formula & symmetry & case & method & remark & result \\
\hline
anatase TiO2 & - & Si_i migration, net charge +4 & RPA+ on r2SCAN's orbitals & this method missed its lab check & migration barrier in all three dimensions 1.70 eV \\
cubic RuTe2 & - & I replacing Te, in the growth that favours it most & r2SCAN with HSE06 band edges & - & defect formation energy of the +1 charge state for E_F at the valence band edge 0.54 eV; defect formation energy of the 0 charge state for E_F at the valence band edge 1.27 eV \\
BaCaSn2O6 (barium calcium tin oxide) & Pmn21 & (010) face, terminated by 2 O, with BaSn2O beneath & r²SCAN & - & surface energy per unit area 1.29 J m⁻² \\
TaTe4 & P4/ncc & (100) surface, ending in 2 Te over Te & r2SCAN+rVV10 & - & scalar surface stress ½ Tr f (positive if tensile) -0.1 N/m \\
Na2KBO3 & Pmmn & N replacing O, site 4f at 0.54 0.25 0.66, in the growth that favours it most & r2SCAN with HSE06 band edges & - & defect formation energy of the +1 charge state for E_F at the valence band edge 1.43 eV; defect formation energy of the 0 charge state for E_F at the valence band edge 1.44 eV; defect formation energy of the -1 charge state for E_F at the valence band edge 4.60 eV \\
Cd4TeSe2S & I-42m & interstitial H, in the growth that favours it most & r2SCAN+rVV10 with HSE06 band edges & - & defect formation energy of the +1 charge state for E_F at the valence band edge 0.55 eV; defect formation energy of the -1 charge state for E_F at the valence band edge 3.37 eV \\
perovskite LuLaO3 & - & Zr replacing Lu & r2SCAN with HSE06 band edges & further charges may be stable & luminescence band width at 300 K for capture of a hole by the defect with charge 0 0.61 eV \\
WO8P2 & C2/m & interstitial Cu & r2SCAN+rVV10 with HSE06 band edges & further charges may be stable & emission linewidth at 300 K for electron capture by the +2 charge state 0.56 eV \\